Calculated properties

Sn4S6TeSe [R3m] by SCAN (remark: doubtful: it includes the strain energy of another functional's geometry) -> mixing energy relative to Sn2S3Se and Sn2S3Te in the R-3m structure 4.188 meV/atom